Relaxed structures from a DFT study of these cases:
- tetrakis(dimethylamido)hafnium adsorbed on a full inhibitor layer of (dimethylamino)trimethylsilane (bound by SiMe3(NMe2) + H* → SiC3H9* + C2H7N; 2.8 per nm²) on wurtzite CoO(0001) with 5.7 bridging OH per nm² (a model of cobalt's native oxide)
- the reaction O-[C3H9Si]* + Hf(NMe2)4 → O-Hf(NMe2)3* + [C3H9Si]NMe2 (Hf(NMe2)4 = tetrakis(dimethylamido)hafnium) at a full inhibitor layer of (dimethylamino)trimethylsilane (bound by SiMe3(NMe2) + H* → SiC3H9* + C2H7N; 2.8 per nm²) on wurtzite CoO(0001) with 5.7 bridging OH per nm² (a model of cobalt's native oxide)
- the reaction O-H* + Hf(NMe2)4 → O-Hf(NMe2)3* + HNMe2 (Hf(NMe2)4 = tetrakis(dimethylamido)hafnium) at a full inhibitor layer of (dimethylamino)trimethylsilane (bound by SiMe3(NMe2) + H* → SiC3H9* + C2H7N; 2.8 per nm²) on wurtzite CoO(0001) with 5.7 bridging OH per nm² (a model of cobalt's native oxide)
- tetrakis(dimethylamido)hafnium adsorbed on a full inhibitor layer of (dimethylamino)trimethylsilane (bound by SiMe3(NMe2) + H* → SiC3H9* + C2H7N; 2.8 per nm²), less one molecule per cell, on wurtzite CoO(0001) with 5.7 bridging OH per nm² (a model of cobalt's native oxide)
- the reaction O-H* + Hf(NMe2)4 → O-Hf(NMe2)3* + HNMe2 (Hf(NMe2)4 = tetrakis(dimethylamido)hafnium) at a full inhibitor layer of (dimethylamino)trimethylsilane (bound by SiMe3(NMe2) + H* → SiC3H9* + C2H7N; 2.8 per nm²), less one molecule per cell, on wurtzite CoO(0001) with 5.7 bridging OH per nm² (a model of cobalt's native oxide)
- the reaction O-[C3H9Si]* + Hf(NMe2)4 → O-Hf(NMe2)3* + [C3H9Si]NMe2 (Hf(NMe2)4 = tetrakis(dimethylamido)hafnium) at a full inhibitor layer of (dimethylamino)trimethylsilane (bound by SiMe3(NMe2) + H* → SiC3H9* + C2H7N; 2.8 per nm²), less one molecule per cell, on wurtzite CoO(0001) with 5.7 bridging OH per nm² (a model of cobalt's native oxide)

They can include metastable forms and reference structures, such as a clean host or a free molecule. Learned potentials proposed many of the starting structures, and made any amorphous part.

A slab (C20Co48H72HfN4O56Si4), relaxed in r2SCAN+rVV10 with the first 40 atoms held:
205
Lattice="12.7368 0 0 -6.3684 11.0304 0 0 0 32.5" pbc="T T F"
H 1.754 0.906 6.001
H 8.122 0.905 6.001
H 0.161 3.662 6
H 6.529 3.664 6.001
H -1.429 6.42 6.001
H 4.937 6.42 6.001
H -3.023 9.176 6.001
H 3.343 9.177 6.001
O 1.616 0.841 6.953
O 7.983 0.842 6.953
O 4.662 0.851 7.036
O 11.029 0.853 7.035
O 0.023 3.599 6.952
O 3.07 3.609 7.035
O 6.391 3.6 6.953
O 9.437 3.61 7.036
O -1.568 6.356 6.953
O 1.477 6.366 7.036
O 4.799 6.357 6.953
O 7.845 6.368 7.035
O -3.161 9.113 6.953
O -0.115 9.124 7.035
O 3.206 9.114 6.953
O 6.253 9.125 7.036
Co -0.131 1.685 7.573
Co 6.237 1.686 7.574
Co -1.722 4.443 7.574
Co 4.645 4.444 7.574
Co -3.314 7.199 7.574
Co 3.053 7.201 7.574
Co -4.906 9.958 7.574
Co 1.461 9.959 7.574
Co 3.227 1.888 7.74
Co 9.595 1.89 7.74
Co 1.635 4.645 7.739
Co 8.002 4.647 7.74
Co 0.044 7.403 7.741
Co 6.411 7.405 7.739
Co -1.549 10.16 7.74
Co 4.818 10.162 7.739
O -0.055 1.829 9.517
O 6.309 1.829 9.518
O -1.644 4.588 9.515
O 4.726 4.59 9.515
O -3.241 7.342 9.518
O 3.128 7.342 9.517
O -4.827 10.105 9.514
O 1.538 10.105 9.514
O 3.22 1.867 9.702
O 9.588 1.868 9.702
O 1.616 4.623 9.702
O 7.986 4.623 9.704
O 0.035 7.382 9.702
O 6.405 7.383 9.701
O -1.568 10.139 9.703
O 4.801 10.139 9.702
Co 1.564 0.928 10.107
Co 7.93 0.93 10.102
Co -0.034 3.681 10.123
Co 6.336 3.681 10.124
Co -1.621 6.441 10.107
Co 4.749 6.444 10.104
Co -3.218 9.195 10.121
Co 3.151 9.196 10.116
Co 4.784 0.94 10.421
Co 11.154 0.942 10.417
Co 3.192 3.704 10.41
Co 9.56 3.703 10.415
Co 1.601 6.455 10.418
Co 7.969 6.455 10.42
Co 0.006 9.218 10.412
Co 6.377 9.219 10.409
O 1.578 0.861 12.027
O 7.936 0.87 12.021
O -0.04 3.594 12.045
O 6.329 3.597 12.045
O -1.612 6.373 12.027
O 4.762 6.381 12.025
O -3.226 9.107 12.042
O 3.142 9.109 12.036
O 4.759 0.901 12.414
O 11.132 0.908 12.405
O 3.183 3.691 12.385
O 9.548 3.687 12.392
O 1.578 6.419 12.408
O 7.942 6.417 12.411
O -0.008 9.201 12.387
O 6.367 9.206 12.383
Co 0.059 1.811 12.736
Co 6.42 1.815 12.741
Co -1.534 4.602 12.727
Co 4.837 4.609 12.72
Co -3.132 7.325 12.737
Co 3.242 7.328 12.734
Co -4.716 10.118 12.725
Co 1.646 10.122 12.703
Co 3.054 1.774 13.029
Co 9.418 1.773 13.032
Co 1.442 4.528 13.039
Co 7.806 4.527 13.049
Co -0.134 7.283 13.034
Co 6.238 7.293 13.03
Co -1.748 10.038 13.045
Co 4.624 10.044 13.032
O 1.428 2.626 14.063
O 7.783 2.629 14.069
O -1.771 8.136 14.063
O 4.608 8.147 14.058
O -0.229 5.343 14.183
O 6.134 5.343 14.193
O -3.419 10.843 14.191
O 2.951 10.862 14.158
H 1.337 2.496 15.011
H 7.686 2.502 15.016
H -1.872 8.003 15.008
H 4.513 8.024 15.005
H -0.952 2.503 15.129
H 2.21 7.978 15.118
H 5.332 2.496 15.248
H -4.201 8.001 15.232
H 3.846 3.448 15.255
H 0.692 8.871 15.272
H 7.043 8.936 15.358
H 10.271 3.351 15.454
Si -0.554 4.914 15.733
Si 5.775 4.926 15.737
C 1.697 8.754 15.696
Si -3.745 10.423 15.743
Si 2.59 10.408 15.692
C -1.424 3.247 15.779
C 4.81 3.311 15.76
C -4.696 8.8 15.794
H 6.89 0.753 15.896
H -2.636 6.252 15.983
H 3.753 6.36 16.039
H 0.602 0.818 16.066
H 1.801 4.246 16.304
H -1.434 9.599 16.336
H 8.081 4.114 16.37
H 4.911 9.687 16.358
C 7.768 0.564 16.521
C 1.539 0.657 16.607
C -1.72 6.122 16.568
C 4.682 6.189 16.591
H 4.696 0.258 16.749
H 2.05 1.616 16.735
C 1.024 4.876 16.743
H -1.258 7.101 16.73
H 5.195 7.145 16.738
H 1.579 8.392 16.721
C -2.161 10.311 16.735
C 4.143 10.368 16.733
H 10.951 0.34 16.754
H 8.236 1.516 16.79
H -1.433 2.839 16.795
H 4.599 2.986 16.784
C 7.334 4.804 16.771
H 7.808 5.788 16.832
H 1.436 5.886 16.821
H -4.831 8.452 16.824
H 7.406 0.094 17.443
H 1.272 0.301 17.607
H -2.018 5.743 17.551
H 4.398 5.823 17.583
H 0.837 4.518 17.76
H 7.1 4.491 17.793
H -2.362 10.034 17.775
H 3.912 10.092 17.765
H 9.709 2.659 18.345
H 0.274 7.923 18.344
H 6.264 1.989 18.467
H 2.789 7.892 18.611
H 4.592 1.507 18.751
H 11.371 0.892 19.161
H 8.198 2.829 19.245
C 5.517 1.83 19.25
C 9.253 2.556 19.341
C 0.228 8.391 19.339
H -0.657 9.031 19.362
C 2.603 8.321 19.608
N 1.421 9.156 19.634
H 5.307 2.804 19.722
N 9.398 1.218 19.873
H 3.495 8.892 19.885
H 9.727 3.305 19.994
C 10.788 0.882 20.095
H 0.081 7.573 20.063
N 5.962 0.845 20.212
H 2.519 7.479 20.313
Hf 7.824 0.023 20.392
H 4.514 10.915 20.533
H 4.021 0.137 20.664
H 11.266 1.591 20.788
C 4.913 0.541 21.166
H 4.595 1.435 21.724
H -1.116 10.832 21.896
H 0.918 8.737 22.346
N 1.767 10.655 22.362
H 9.084 1.462 22.738
C 1.363 9.447 23.047
C 8.771 0.56 23.269
H 2.219 8.95 23.529
H 9.665 0.121 23.739
H 0.625 9.651 23.838
H 8.095 0.864 24.081

A slab (C20Co48H72HfN4O56Si4), relaxed in r2SCAN+rVV10 with the first 40 atoms held:
205
Lattice="12.7368 0 0 -6.3684 11.0304 0 0 0 32.5" pbc="T T F"
H 1.754 0.906 6.001
H 8.122 0.905 6.001
H 0.161 3.662 6
H 6.529 3.664 6.001
H -1.429 6.42 6.001
H 4.937 6.42 6.001
H -3.023 9.176 6.001
H 3.343 9.177 6.001
O 1.616 0.841 6.953
O 7.983 0.842 6.953
O 4.662 0.851 7.036
O 11.029 0.853 7.035
O 0.023 3.599 6.952
O 3.07 3.609 7.035
O 6.391 3.6 6.953
O 9.437 3.61 7.036
O -1.568 6.356 6.953
O 1.477 6.366 7.036
O 4.799 6.357 6.953
O 7.845 6.368 7.035
O -3.161 9.113 6.953
O -0.115 9.124 7.035
O 3.206 9.114 6.953
O 6.253 9.125 7.036
Co -0.131 1.685 7.573
Co 6.237 1.686 7.574
Co -1.722 4.443 7.574
Co 4.645 4.444 7.574
Co -3.314 7.199 7.574
Co 3.053 7.201 7.574
Co -4.906 9.958 7.574
Co 1.461 9.959 7.574
Co 3.227 1.888 7.74
Co 9.595 1.89 7.74
Co 1.635 4.645 7.739
Co 8.002 4.647 7.74
Co 0.044 7.403 7.741
Co 6.411 7.405 7.739
Co -1.549 10.16 7.74
Co 4.818 10.162 7.739
O -0.056 1.828 9.518
O 6.312 1.829 9.517
O -1.641 4.589 9.515
O 4.724 4.591 9.515
O -3.239 7.344 9.517
O 3.129 7.344 9.518
O -4.828 10.104 9.514
O 1.541 10.103 9.515
O 3.219 1.867 9.702
O 9.59 1.868 9.701
O 1.617 4.623 9.702
O 7.987 4.624 9.702
O 0.036 7.383 9.702
O 6.404 7.384 9.702
O -1.567 10.138 9.703
O 4.802 10.14 9.703
Co 1.563 0.927 10.106
Co 7.934 0.928 10.1
Co -0.032 3.68 10.124
Co 6.336 3.682 10.117
Co -1.619 6.443 10.106
Co 4.749 6.444 10.108
Co -3.218 9.196 10.121
Co 3.153 9.196 10.123
Co 4.785 0.94 10.417
Co 11.154 0.94 10.422
Co 3.191 3.702 10.412
Co 9.562 3.704 10.411
Co 1.602 6.455 10.417
Co 7.97 6.457 10.418
Co 0.007 9.217 10.413
Co 6.375 9.219 10.414
O 1.575 0.86 12.027
O 7.946 0.864 12.019
O -0.038 3.593 12.046
O 6.329 3.594 12.038
O -1.608 6.378 12.026
O 4.759 6.378 12.029
O -3.225 9.108 12.041
O 3.147 9.108 12.044
O 4.761 0.902 12.407
O 11.13 0.901 12.413
O 3.182 3.687 12.388
O 9.554 3.69 12.386
O 1.579 6.417 12.406
O 7.945 6.42 12.407
O -0.002 9.202 12.388
O 6.364 9.203 12.39
Co 0.057 1.81 12.74
Co 6.425 1.811 12.728
Co -1.529 4.607 12.723
Co 4.837 4.603 12.72
Co -3.128 7.326 12.737
Co 3.24 7.327 12.739
Co -4.717 10.118 12.723
Co 1.652 10.122 12.714
Co 3.053 1.77 13.031
Co 9.423 1.773 13.029
Co 1.443 4.526 13.042
Co 7.81 4.526 13.035
Co -0.128 7.285 13.035
Co 6.237 7.288 13.033
Co -1.744 10.039 13.039
Co 4.622 10.04 13.05
O 1.423 2.623 14.065
O 7.791 2.627 14.054
O -1.766 8.138 14.062
O 4.604 8.142 14.069
O -0.221 5.348 14.188
O 6.147 5.334 14.18
O -3.408 10.849 14.185
O 2.948 10.856 14.185
H 1.332 2.494 15.013
H 7.695 2.501 15.001
H -1.857 8.012 15.009
H 4.511 8.015 15.016
H -0.973 2.491 15.242
H 5.394 2.472 15.21
H -4.189 8.007 15.203
H 0.695 8.941 15.218
H 3.898 3.399 15.34
H 10.265 3.424 15.293
H 2.185 7.996 15.294
H 7.056 8.939 15.365
Si -0.549 4.925 15.739
Si 5.828 4.902 15.729
Si -3.73 10.426 15.736
Si 2.593 10.445 15.733
C -1.492 3.297 15.771
C 4.896 3.267 15.774
C -4.676 8.799 15.783
C 1.64 8.823 15.763
H 6.919 0.818 16.004
H 3.788 6.303 16.029
H 0.606 0.802 16.054
H -2.585 6.331 16.054
H 8.196 4.226 16.245
H 1.808 4.22 16.26
H -1.371 9.716 16.253
H 4.886 9.632 16.385
C 1.545 0.651 16.595
C 7.847 0.675 16.564
C 4.713 6.138 16.59
C -1.65 6.176 16.6
H 2.046 1.616 16.724
H 8.345 1.641 16.692
C 1.031 4.817 16.743
C 7.413 4.819 16.725
H -1.147 7.139 16.734
C -2.146 10.317 16.734
H 11.005 0.294 16.803
H 4.763 2.916 16.803
H -1.671 2.966 16.8
H 5.21 7.1 16.754
H -4.793 8.436 16.81
H 1.389 8.524 16.786
C 4.15 10.344 16.767
H 4.636 0.289 16.875
H 1.443 5.819 16.892
H 7.814 5.829 16.857
H 1.281 0.294 17.595
H 7.569 0.326 17.563
H -1.919 5.813 17.598
H 4.423 5.756 17.573
H 0.844 4.388 17.732
H 7.24 4.402 17.722
H -2.33 9.894 17.727
H 3.903 10.066 17.798
H 2.933 7.845 18.388
H 9.937 1.867 18.512
H -0.325 1.902 18.62
H 6.17 9.466 18.686
H 6.949 7.951 19.168
H -4.885 9.478 19.231
H 1.273 9.556 19.282
H 4.378 7.524 19.353
C 3.32 7.788 19.417
C 6.865 9.022 19.412
C 9.943 1.722 19.603
C -0.406 1.729 19.705
H 9.031 1.173 19.858
H 2.796 6.955 19.912
N 11.122 1.011 20.046
H 0.479 1.169 20.019
H 9.871 2.719 20.066
N 3.147 9.031 20.134
H -0.37 2.715 20.194
C 1.75 9.385 20.262
H 1.176 8.592 20.766
N 6.412 9.24 20.771
Hf 4.633 10.201 20.916
H 1.628 10.298 20.854
H 7.462 7.615 21.623
C 7.327 8.699 21.75
H -4.414 9.159 21.671
H 6.951 8.879 22.758
N 4.194 10.5 22.877
H 11.15 1.476 23.02
H 3.459 8.539 23.075
C 10.717 0.689 23.641
C 3.603 9.442 23.674
H 9.752 1.053 24.025
H 2.621 9.736 24.075
H 11.374 0.541 24.51
H 4.237 9.177 24.533

A slab (C20Co48H72HfN4O56Si4), relaxed in r2SCAN+rVV10 with the first 40 atoms held:
205
Lattice="12.7368 0 0 -6.3684 11.0304 0 0 0 32.5" pbc="T T F"
H 1.754 0.906 6.001
H 8.122 0.905 6.001
H 0.161 3.662 6
H 6.529 3.664 6.001
H -1.429 6.42 6.001
H 4.937 6.42 6.001
H -3.023 9.176 6.001
H 3.343 9.177 6.001
O 1.616 0.841 6.953
O 7.983 0.842 6.953
O 4.662 0.851 7.036
O 11.029 0.853 7.035
O 0.023 3.599 6.952
O 3.07 3.609 7.035
O 6.391 3.6 6.953
O 9.437 3.61 7.036
O -1.568 6.356 6.953
O 1.477 6.366 7.036
O 4.799 6.357 6.953
O 7.845 6.368 7.035
O -3.161 9.113 6.953
O -0.115 9.124 7.035
O 3.206 9.114 6.953
O 6.253 9.125 7.036
Co -0.131 1.685 7.573
Co 6.237 1.686 7.574
Co -1.722 4.443 7.574
Co 4.645 4.444 7.574
Co -3.314 7.199 7.574
Co 3.053 7.201 7.574
Co -4.906 9.958 7.574
Co 1.461 9.959 7.574
Co 3.227 1.888 7.74
Co 9.595 1.89 7.74
Co 1.635 4.645 7.739
Co 8.002 4.647 7.74
Co 0.044 7.403 7.741
Co 6.411 7.405 7.739
Co -1.549 10.16 7.74
Co 4.818 10.162 7.739
O -0.051 1.824 9.518
O 6.317 1.824 9.517
O -1.638 4.585 9.514
O 4.728 4.586 9.515
O -3.235 7.339 9.517
O 3.134 7.34 9.518
O -4.825 10.1 9.515
O 1.545 10.098 9.515
O 3.221 1.864 9.702
O 9.592 1.865 9.701
O 1.62 4.619 9.702
O 7.989 4.621 9.702
O 0.039 7.379 9.702
O 6.405 7.38 9.702
O -1.564 10.134 9.702
O 4.804 10.136 9.703
Co 1.567 0.922 10.109
Co 7.937 0.922 10.103
Co -0.029 3.675 10.123
Co 6.339 3.676 10.117
Co -1.616 6.437 10.107
Co 4.752 6.438 10.111
Co -3.214 9.191 10.12
Co 3.156 9.19 10.123
Co 4.788 0.936 10.416
Co 11.157 0.936 10.419
Co 3.195 3.699 10.412
Co 9.565 3.7 10.411
Co 1.605 6.451 10.417
Co 7.972 6.453 10.416
Co 0.01 9.213 10.412
Co 6.378 9.215 10.414
O 1.579 0.86 12.03
O 7.949 0.863 12.023
O -0.033 3.595 12.045
O 6.333 3.595 12.037
O -1.604 6.379 12.027
O 4.764 6.377 12.032
O -3.221 9.109 12.041
O 3.152 9.109 12.044
O 4.769 0.901 12.406
O 11.138 0.901 12.409
O 3.19 3.685 12.387
O 9.561 3.688 12.386
O 1.586 6.417 12.406
O 7.951 6.418 12.405
O 0.004 9.2 12.388
O 6.371 9.201 12.39
Co 0.062 1.813 12.74
Co 6.431 1.813 12.73
Co -1.524 4.608 12.723
Co 4.842 4.602 12.723
Co -3.124 7.328 12.736
Co 3.246 7.328 12.742
Co -4.713 10.117 12.725
Co 1.657 10.12 12.717
Co 3.061 1.77 13.031
Co 9.43 1.772 13.029
Co 1.448 4.527 13.04
Co 7.816 4.526 13.034
Co -0.121 7.285 13.035
Co 6.244 7.287 13.034
Co -1.739 10.039 13.037
Co 4.629 10.041 13.047
O 1.428 2.629 14.064
O 7.795 2.631 14.052
O -1.762 8.141 14.061
O 4.609 8.143 14.07
O 6.152 5.337 14.182
O -0.217 5.355 14.187
O -3.402 10.854 14.182
O 2.956 10.859 14.183
H 1.338 2.505 15.011
H 7.699 2.508 14.999
H -1.852 8.018 15.008
H 4.518 8.019 15.018
H -0.969 2.498 15.248
H 5.397 2.476 15.218
H -4.185 8.018 15.21
H 0.707 8.943 15.224
H 3.904 3.409 15.334
H 10.272 3.435 15.276
H 2.199 8.001 15.3
H 7.062 8.952 15.371
Si -0.544 4.933 15.739
Si 5.837 4.906 15.732
Si -3.72 10.435 15.736
Si 2.602 10.453 15.733
C -1.492 3.308 15.768
C 4.898 3.275 15.777
C -4.67 8.812 15.789
C 1.654 8.828 15.768
H 6.923 0.819 15.997
H 3.803 6.312 16.05
H 0.621 0.818 16.065
H -2.576 6.344 16.065
H 1.816 4.231 16.249
H 8.204 4.219 16.24
H -1.359 9.725 16.242
H 4.891 9.639 16.395
C 1.566 0.669 16.597
C 7.852 0.682 16.558
C 4.735 6.148 16.599
C -1.637 6.187 16.605
H 2.072 1.633 16.712
H 8.346 1.652 16.679
C 1.037 4.82 16.739
C 7.425 4.814 16.723
H -1.131 7.149 16.734
H 5.236 7.11 16.75
C -2.132 10.326 16.727
H 11.02 0.312 16.778
H 4.755 2.928 16.806
H -1.684 2.981 16.795
H -4.787 8.452 16.817
H 1.405 8.532 16.792
C 4.16 10.364 16.765
H 4.651 0.298 16.867
H 1.445 5.822 16.898
H 7.83 5.822 16.857
H 1.313 0.321 17.602
H 7.577 0.339 17.56
H -1.9 5.826 17.604
H 4.458 5.774 17.589
H 0.853 4.38 17.724
H 7.252 4.395 17.718
H -2.312 9.902 17.72
H 3.915 10.109 17.802
H 2.985 7.891 18.397
H 9.923 1.891 18.499
H -0.327 1.937 18.558
H 6.22 9.504 18.696
H 7.001 7.998 19.205
H -4.835 9.527 19.243
H 4.445 7.598 19.347
H 1.301 9.573 19.309
C 3.383 7.844 19.423
C 6.915 9.073 19.431
C -0.393 1.79 19.648
C 9.954 1.767 19.592
H 9.051 1.218 19.877
H 2.88 7.003 19.925
N 11.147 1.07 20.022
H 0.501 1.246 19.963
H 9.886 2.771 20.038
H -0.359 2.788 20.112
N 3.195 9.086 20.139
C 1.792 9.41 20.283
H 1.24 8.604 20.791
N 6.459 9.314 20.785
H 1.659 10.319 20.879
Hf 4.676 10.271 20.911
H 7.505 7.703 21.668
H -4.369 9.248 21.691
C 7.37 8.79 21.775
H 6.993 8.988 22.779
N 4.222 10.606 22.862
H 10.941 1.637 22.97
H 3.733 8.572 23.09
C 10.606 0.816 23.606
C 3.762 9.497 23.675
H 9.607 1.07 23.993
H 2.748 9.671 24.067
H 11.281 0.759 24.473
H 4.42 9.324 24.539

A slab (C12Co48H48O56Si4), relaxed in r2SCAN+rVV10 with the first 40 atoms held:
168
Lattice="12.7368 0 0 -6.3684 11.0304 0 0 0 25" pbc="T T F"
H 1.754 0.906 6.001
H 8.122 0.905 6.001
H 0.161 3.662 6
H 6.529 3.664 6.001
H -1.429 6.42 6.001
H 4.937 6.42 6.001
H -3.023 9.176 6.001
H 3.343 9.177 6.001
O 1.616 0.841 6.953
O 7.983 0.842 6.953
O 4.662 0.851 7.036
O 11.029 0.853 7.035
O 0.023 3.599 6.952
O 3.07 3.609 7.035
O 6.391 3.6 6.953
O 9.437 3.61 7.036
O -1.568 6.356 6.953
O 1.477 6.366 7.035
O 4.799 6.357 6.953
O 7.845 6.368 7.035
O -3.161 9.113 6.953
O -0.115 9.124 7.035
O 3.206 9.114 6.953
O 6.253 9.125 7.036
Co -0.131 1.685 7.573
Co 6.237 1.686 7.574
Co -1.722 4.443 7.574
Co 4.645 4.444 7.574
Co -3.314 7.199 7.574
Co 3.053 7.201 7.574
Co -4.906 9.958 7.574
Co 1.461 9.959 7.574
Co 3.227 1.888 7.74
Co 9.595 1.89 7.74
Co 1.635 4.645 7.739
Co 8.002 4.647 7.74
Co 0.044 7.403 7.741
Co 6.411 7.405 7.739
Co -1.549 10.16 7.74
Co 4.818 10.162 7.739
O -0.052 1.821 9.517
O 6.316 1.822 9.518
O -1.638 4.583 9.514
O 4.73 4.583 9.514
O -3.236 7.337 9.518
O 3.132 7.337 9.518
O -4.822 10.098 9.514
O 1.546 10.098 9.514
O 3.222 1.863 9.702
O 9.59 1.863 9.701
O 1.62 4.619 9.702
O 7.988 4.62 9.702
O 0.038 7.378 9.702
O 6.406 7.379 9.701
O -1.564 10.134 9.702
O 4.804 10.135 9.702
Co 1.568 0.92 10.106
Co 7.936 0.92 10.106
Co -0.028 3.673 10.122
Co 6.34 3.673 10.122
Co -1.616 6.435 10.106
Co 4.752 6.435 10.106
Co -3.212 9.188 10.122
Co 3.156 9.188 10.122
Co 4.788 0.936 10.419
Co 11.156 0.936 10.419
Co 3.196 3.699 10.411
Co 9.564 3.7 10.41
Co 1.604 6.45 10.419
Co 7.972 6.451 10.419
Co 0.012 9.214 10.41
Co 6.38 9.215 10.41
O 1.581 0.851 12.025
O 7.95 0.85 12.025
O -0.033 3.585 12.042
O 6.335 3.585 12.042
O -1.603 6.366 12.026
O 4.766 6.366 12.026
O -3.218 9.101 12.042
O 3.151 9.1 12.042
O 4.769 0.898 12.41
O 11.137 0.898 12.41
O 3.189 3.683 12.385
O 9.557 3.683 12.384
O 1.585 6.413 12.411
O 7.953 6.413 12.41
O 0.004 9.198 12.385
O 6.372 9.199 12.385
Co 0.065 1.804 12.738
Co 6.434 1.804 12.737
Co -1.525 4.595 12.725
Co 4.844 4.595 12.725
Co -3.119 7.319 12.737
Co 3.25 7.319 12.738
Co -4.709 10.11 12.725
Co 1.66 10.11 12.726
Co 3.059 1.767 13.024
Co 9.427 1.768 13.022
Co 1.445 4.519 13.041
Co 7.814 4.52 13.041
Co -0.125 7.282 13.023
Co 6.243 7.283 13.023
Co -1.739 10.035 13.04
Co 4.629 10.035 13.041
O 1.431 2.619 14.063
O 7.801 2.62 14.062
O -1.752 8.135 14.062
O 4.617 8.135 14.063
O -0.221 5.331 14.183
O 6.148 5.331 14.183
O -3.404 10.848 14.183
O 2.964 10.846 14.183
H 1.342 2.487 15.009
H 7.711 2.487 15.009
H -1.842 8.003 15.009
H 4.527 8.002 15.009
H -0.951 2.484 15.273
H 5.412 2.484 15.267
H 3.916 3.414 15.341
H 10.286 3.41 15.34
H -4.141 8 15.265
H 2.234 7.999 15.273
H 0.735 8.924 15.34
H 7.1 8.93 15.341
Si -0.527 4.92 15.741
Si 5.844 4.918 15.741
Si -3.708 10.434 15.74
Si 2.658 10.435 15.741
C -1.465 3.291 15.806
C 4.903 3.29 15.804
C -4.65 8.807 15.803
C 1.721 8.806 15.806
H 0.633 0.814 16.075
H 6.997 0.814 16.068
H -2.556 6.33 16.067
H 3.816 6.329 16.072
H 1.837 4.22 16.227
H 8.214 4.233 16.209
H 5.023 9.738 16.224
H -1.335 9.754 16.202
C 1.577 0.665 16.607
C 7.939 0.666 16.604
C -1.615 6.182 16.603
C 4.759 6.18 16.606
H 2.084 1.629 16.718
H 8.445 1.63 16.717
C 1.071 4.828 16.715
C 7.443 4.821 16.713
H -1.109 7.146 16.717
H 5.265 7.143 16.718
C -2.108 10.335 16.711
C 4.257 10.343 16.714
H 11.039 0.318 16.834
H -1.628 2.964 16.838
H 4.742 2.96 16.835
H 1.487 5.833 16.832
H -4.809 8.476 16.834
H 1.558 8.479 16.838
H 4.662 0.311 16.859
H 7.848 5.827 16.853
H 1.323 0.319 17.614
H 7.682 0.319 17.609
H -1.873 5.835 17.609
H 4.504 5.834 17.612
H 0.908 4.421 17.717
H 7.285 4.389 17.705
H -2.263 9.894 17.7
H 4.095 9.933 17.715
